Computed values

rev-vdW-DF2 predicts that Zn substituting for one Ni atom at a depth of 0.3 Å in Ni/Si-terminated NiSi(111) (zinc atom shifts off its nominal site on relaxing, crystal axes b < a < c) (remark: this method missed its lab check on pure metals) has a substitution energy (Zn taken from solid Zn, Ni returned to ferromagnetic solid Ni) of 0.92 eV and a segregation energy (from the like site 4.0 Å deep, negative if this site is favored) of -1.10 eV.